Calculated properties

wurtzite SiGe (space group P6₃mc); PBEsol; Voigt–Reuss–Hill shear modulus: 55.93 GPa; VRH-averaged elastic modulus E: 136.7 GPa; elastic stiffness coefficient c11: 166.3 GPa; elastic stiffness coefficient c12: 46.58 GPa; elastic stiffness coefficient c13: 30.58 GPa